Formula & Symmetry & Functional & Mean bond length at the Mo site for 5-fold coordination [angstrom] & Mean bond length at the W site for 5-fold coordination [angstrom] \\
\hline
ZrMoWO8 & Cc & DFT (r2SCAN) & 1.880 & 1.885 \\